DFT results

Zr2TiO6 (P42/mnm) by PET-MAD-S 1.6+D3(BJ) (machine-learned potential) -> volume per atom 11.9 Å³ per atom
Mg4YCu (Cmmm), Ca substituting for Mg (site 6 of 6), 1 in 32 by DFT-PBEsol -> ΔE_sub 0.29 eV